Simulation summary

Within PET-OMAD-S (machine-learned potential), GaAlB2P4 [Amm2, No. 38] is found to have a lowest ω_opt(Γ) (< 0 if imaginary) of 97.82 1/cm, an average lattice thermal conductivity at 300 K of 63.43 W/(m·K) and an average κL at 300 K (isotopically pure) of 67.12 W/(m·K).